crystal; space group; system; theory; remark; result
PtNa₂O₆; R-3, No. 148; -; LAK; doubtful; directionally averaged hole effective mass (harmonic mean) 2.401 m₀
ordered Cd₀.₅Hg₀.₂₅Zn₀.₂₅S; P3m1, No. 156; -3% uniaxial strain along [11-20]; PBE+D3; -; calculated band-gap energy 0.63 eV